First-principles data

* gaseous AsH(NEtMe)2, name: bis(ethylmethylamino)arsine: ωB97M-V//ωB97X-D3(BJ) proportion of N 2p character in the vertically ionised molecular orbital 78 %, proportion of H 1s character in the vertically ionised molecular orbital 13 %, proportion of C 2p character in the vertically ionised molecular orbital 6 %, rms radius of the hole orbital for vertical ionization 2.2 Å